DFT results

We ran r²SCAN on BaSrAu4Ag2Zn4 (C2/m) and found that its atomic volume is 21 Å3/atom. We ran PBEsol on tetragonal CuNiZn₂ (P4/mmm) and found that its phonon-limited in-plane resistivity ρab at 300 K is 6.149 micro-ohm cm, its ρph(300 K) along c is 3.686 micro-ohm cm, its electron-phonon coupling constant λ is 0.203 and its electron mean free path at 300 K is 18.57 nm.